Computed values

triclinic AuSrZn<sub>11</sub> (P-1) | PBEsol | density of states within about 0.4 eV of the Fermi energy 0.323 states/eV per atom
orthorhombic Nb<sub>2</sub>Pd (Fmmm), molybdenum incorporated on the niobium sublattice (MoNb), 1 out of 18 | HSE06 | density of states within about 0.4 eV of the Fermi energy 0.546 states/eV per atom
hexagonal NbS<sub>8</sub>Ta<sub>2</sub>W (P-6m2), neutral hydrogen in an interstitial position (H<sub>i</sub>), simulation box of 36 atoms | rVV10 | density of states within about 0.4 eV of the Fermi energy 0.444 states/eV per atom
rhombohedral AuCo<sub>2</sub>Si<sub>4</sub> (R-3m), lithium incorporated on the gold sublattice (LiAu), 1 out of 4 | r2SCAN | density of states within about 0.4 eV of the Fermi energy 0.369 states/eV per atom